Computed values

Task: estimate the DFT-LDA result for SbNbP₂Cl₂ (#187).
Answer: mean atomic volume 19.4 A^3/atom

Q: What does optB88-vdW give for WReSe$_4$ (#187)?
A: The mean atomic volume is 21.7 A^3/atom.